Within DFT-r2SCAN, an O atom (bonded to 2 In and 1 Zn; 2.88 Å from the defect) at an O vacancy (charge +2; the missing O was bonded to 2 In and 1 Zn; nearest metals In at 2.2 Å, In at 2.4 Å, Zn at 2.6 Å, Zn at 3.7 Å and Zn at 3.7 Å) in low-density amorphous structure of InGaZnO4 at 5.53 grams per cubic centimetre (remark: such values missed their lab check; a learned potential made the glass) is found to have a ¹⁷O quadrupole coupling constant (C_Q) of 4.53 MHz and a quadrupolar asymmetry parameter η_Q of 0.81.